First-principles data

## CrNi2 [I4/mmm], (001) surface, 16.0 Å film
DFT-LDA results
surface formation energy: 3.0 J m-2

## Ni2Cu (001) surface [C2/c], film 8.1 angstroms in thickness
r2SCAN meta-GGA results
DOS near EF (about ±0.2 eV): 1.056 states/eV per atom
degree of spin polarisation around EF: -69.14 %
largest atomic spin magnetic moment: 0.808 μB

## Hf2ZrTiS8 [P3m1], neutral S vacancy defect (Vac(S)) (site 6 of 8), 36-atom supercell
HSE06+D3(BJ) results
theoretical highest occupied to lowest unoccupied eigenvalue gap: 0.215 eV
total magnetic moment per cell: 2 μB
largest atomic spin magnetic moment: 0.603 μB

## TiNi2Sn [Fm-3m]
r2SCAN meta-GGA results
DOS near EF (about ±0.2 eV): 0.614 states/eV per atom
mean magnitude of the group velocity on the Fermi surface: 3.316 10⁵ m/s

## Sc4SbS3 [P63/mmc], substitutional Mn impurity at the Sb site (Mn(Sb)), substitution level 1/6
HSE06 hybrid DFT results
remark: doubtful
energy of substitution: 2.4 eV

## TaSi2C3 [I-4m2]
DFT (PBEsol) results
C33: 318.6 GPa
C44: 79.41 GPa
Poisson's ratio (Voigt–Reuss–Hill average): 0.331
longitudinal sound velocity vl (polycrystalline): 7.005 km/s
isotropic aggregate VS: 3.519 km/s
θD from elastic constants: 518.8 K

## Ti4Mn16AlGa3 [P-43m]
PET-OMat-S (machine-learned potential) results
remark: doubtful: the cell and its end members may not have kept one structure
ΔH_mix relative to TiMn4Al (F-43m) and TiMn4Ga (F-43m): -0.486 meV/atom

## HfZrPtSe6 [Cm], sheet, 2-layer
optB86b-vdW results
electron affinity χ: 4.9 eV